Calculated properties

[DFT (r2SCAN)] In3Al3P5Sb [Cm], neutral Li in an interstitial position (Li_i), cell size N_atoms = 36: theoretical widest gap near the Fermi level = 1.191 eV, theoretical gap between filled and empty levels = 0.000 eV
[DFT-PBEsol] Ca3Pd2 [R-3], neutral B in an interstitial position (B_i), supercell size: 30 atoms, chemical potential limit: Pd-rich: defect formation energy = 1.4 eV
[DFT-PBEsol] ScTaC2 [Pmmn], neutral vacancy on the Ta sublattice (VTa), supercell size: 32 atoms, reference: pure elements: defect formation energy = 9.5 eV
[DFT-PBEsol] Mg3La4Ge [P4/mmm], (110) surface, 11.1 Å film: density of states within about 0.2 eV of the Fermi level = 0.939 states/eV per atom
[GAM] Y3NbRu4 [P4/mmm], substitutional Ir impurity at the Ru site (IrRu) (8-fold site), 1 of 16 replaced (remark: doubtful: it includes the strain energy of another functional's geometry): substitution energy = -0.9 eV
[DFT (r2SCAN)] Ca5AuZn4 [P4/mmm], neutral vacancy on the Ca sublattice (VCa) (site 2 of 3), cell size N_atoms = 40: density of states within about 0.4 eV of the Fermi level = 0.654 states/eV per atom
[DFT (LDA)] MgZn7S5Se3 [P3m1], neutral vacancy on the Se sublattice (VSe) (site 2 of 3), supercell size: 48 atoms, reference: pure elements (remark: doubtful: it includes the strain energy of another functional's geometry): defect formation energy = 3.6 eV
[r2SCAN+D3(BJ)] HfSeTe [P2_1/m], sheet, 2-layer-thick film: mean distance to the nearest neighbour = 2.730 Å, height between the outermost atoms = 10.22 Å, mean spacing of the layers = 6.656 Å
[DSH] rocksalt SrO [Fm-3m]: theoretical widest gap near the Fermi level = 6.198 eV, theoretical gap between filled and empty levels = 6.198 eV; vs lab value: band gap = 5.7 eV
[hybrid DFT (HSE06)] Zr3Rh2PdAl3 [P-62m], (10-10) surface, 12.3 Å film: work function = 3.8 eV
[TASK] MnCo5 (101) surface [P4/mmm], 11.9-Å-thick slab (remark: doubtful): work function = 4.0 eV
[SG4] BaSrSi (100) surface [Pnma], 12.6-Å-thick slab: ionization energy = 1.7 eV
[hybrid DFT (HSE06)] Sc2InN3 [P2/m]: theoretical widest gap near the Fermi level = 1.918 eV, theoretical gap between filled and empty levels = 1.918 eV
[rMS-RPBEl] PtPd3Al3Si [R3], substitutional Ag impurity at the Pt site (AgPt), 1 of 4 replaced (remark: doubtful: it includes the strain energy of another functional's geometry): substitution energy = 2.2 eV
[HSE03] MgLaCu2, (10-10) film, ~8 Å thick, outermost Cu replaced by Au: density of states within about 0.2 eV of the Fermi level = 0.569 states/eV per atom
[MACE-MPA-0 (machine-learned potential)] Hf2Au8Zn [C2/m], neutral Au-on-Hf antisite, 33-atom cell, from the pure elements: defect formation energy = 1.9 eV
[DFT (r2SCAN)] SrLu2F8 [C2/m]: volume = 13 Å³/atom
[r2SCAN+rVV10] Pb3SnS4 [P2_1/m], neutral vacancy on the Sn sublattice (VSn), supercell size: 32 atoms, reference: pure elements (remark: doubtful: it includes the strain energy of another functional's geometry): defect formation energy = 1.5 eV
[r2SCAN+SOC] La5In3 [C2/c], neutral La on the In site (LaIn) (next to 2 In and 8 La), cell size N_atoms = 32: density of states within about 0.4 eV of the Fermi level = 1.030 states/eV per atom
[SCAN+rVV10] Ba2IrO4 (100) surface [I4/mmm], 10.0-Å-thick slab: density of states within about 0.2 eV of the Fermi level = 0.526 states/eV per atom
[HISS] CoC4N2H4Cl2 [Cmmm], sheet, layer count 1: largest spin moment on one atom = 2.688 μB
[WC] BaPt2AsSb [P2_1/m] (remark: doubtful): density of states within about 0.2 eV of the Fermi level = 0.482 states/eV per atom
[HISS+SOC] Sr2ScBiO6 [P2_1/c]: theoretical band gap = 4.7 eV
[DFT-PBEsol] Rb3KCu2P2 [Pm], neutral vacancy on the P sublattice (VP) (8-fold site), cell size N_atoms = 32 (remark: doubtful): net spin moment of the cell = 0.229 μB, largest spin moment on one atom = 0.009 μB